DFT results

Task: estimate the DFT-PBEsol result for the (010) face of nickel zinc silicide Ni₈ZnSi₂ (Immm, #71) (9.3 Å thick film).
Answer: work function φ 5.04 eV

Q: What does DFT-r2SCAN give for a (100) slab of Pt-Ag-Zn compound Pt₂AgZn₂ (thickness t ≈ 7 Å (ordered-cell indices))?
A: The work function φ is 4.79 eV.

Task: estimate the HISS result for the (100) face of Pd-In compound PdIn (C2/m, #12) (6.6 Å thick film).
Answer: work function φ 4.30 eV

Q: What does DFT-PBEsol give for the (010) face of indium gold arsenide InAuAs₂ (C2/m, #12) (5.5 Å thick film)?
A: The work function φ is 3.94 eV.

Task: estimate the HSEsol+SOC result for the (100) surface of Ta3WMo2 (Cmmm) (11.5 Å film).
Answer: work function φ 4.98 eV

Q: What does DFT-r2SCAN give for the (100) face of Ti-Ir-Au compound TiIrAu (C2/m, #12) (8.7 Å thick film)?
A: The work function φ is 4.77 eV.

Task: estimate the DFT-r2SCAN result for the (111) face of magnesium indium nitride Mg₆In₂N (Fm3̄m, #225) (15.3 Å thick film).
Answer: work function φ 3.95 eV

Q: What does r2SCAN+SOC give for the (100) face of Ta-Nb-Pd compound TaNbPd (P4/nmm, #129) (8.2 Å thick film)?
A: The work function φ is 3.87 eV.

Q: What does optB88-vdW give for the (101) face of Hf-Pt compound HfPt₂ (I4/mmm, #139) (12.7 Å thick film)?
A: The work function φ is 5.04 eV.

Task: estimate the DFT-PBEsol result for the (010) face of magnesium rhodium silicide MgRhSi₂ (Cmcm, #63) (4.5 Å thick film).
Answer: work function φ 4.32 eV

Task: estimate the WC result for a (010)-oriented Hf₆CN₅ surface (Cmmm, #65) (6.8 Å thick film) (remark: doubtful).
Answer: work function φ 2.13 eV

Q: What does DFT-r2SCAN give for the (112̄0) face of palladium cobalt nickel germanide PdCo₂NiGe₂ (P3m1, #156) (8.0 Å thick film) (remark: doubtful)?
A: The work function φ is 4.75 eV.

Q: What does DFT-HSE06 give for the (100) surface of SrCuGaN (P4/nmm) (3.7 Å film) (remark: doubtful)?
A: The work function φ is 2.30 eV.

Q: What does HSE03 give for a (110) slab of lanthanum antimonide (approximately 15 Å thick, with Y on the outermost La sites) (remark: doubtful)?
A: The work function φ is 3.86 eV.

Task: estimate the DFT-r2SCAN result for the (001) face of Pt-Au-Sn compound Pt₄AuSn (P2₁/m, #11) (20.8 Å thick film).
Answer: work function φ 5.11 eV

Task: estimate the DFT-HSE06 result for the (100) face of Sr-Pt-Au-Sn compound SrPtAuSn₂ (P4/nmm, #129) (4.7 Å thick film).
Answer: work function φ 3.58 eV

Task: estimate the DFT-HSE06 result for a (112̄0)-oriented Ta₂NbSiC₄ surface (P3m1, #156) (4.9 Å thick film).
Answer: work function φ 4.08 eV

Q: What does DFT-HSE06 give for the (11-20) surface of CoPt2Ni3 (P3m1) (6.6 Å film)?
A: The work function φ is 4.55 eV.

Task: estimate the DFT-PBEsol result for a (110) film of MgZrPd2 (about 9 Å thick).
Answer: work function φ 3.98 eV

Task: estimate the DFT-r2SCAN result for a (001) slab of Au-Ga-Al compound Au₃Ga₂Al (thickness ≈ 10 Å, indexed as {001} in the underlying tetragonal cell, Cu substituted for the outermost Au).
Answer: work function φ 3.96 eV

Task: estimate the HSEsol result for the (110) face of Mg-Ir compound MgIr₄ (I4/m, #87) (17.2 Å thick film).
Answer: work function φ 5.26 eV

Q: What does MS1 give for the (001) surface of CrPd4 (I4/m) (3.9 Å film) (remark: not the ground state)?
A: The work function φ is 4.76 eV.

Task: estimate the DFT-PBEsol result for a (110)-oriented cobalt(II) pyrophosphate surface (C2/m, #12) (10.0 Å thick film).
Answer: work function φ 5.59 eV

Task: estimate the DFT-PBEsol result for the (100) surface of Ti2TaNb3 (P-1) (10.4 Å film).
Answer: work function φ 4.07 eV